Simulation summary

Task: estimate the vdW-DF result for PbCaNa₂Br₆ in R3.
Answer: mean atomic volume 34.6 Å3/atom

Task: estimate the AM05 result for Cd₄RbP₂As in P4/mmm.
Answer: mean atomic volume 25.8 Å3/atom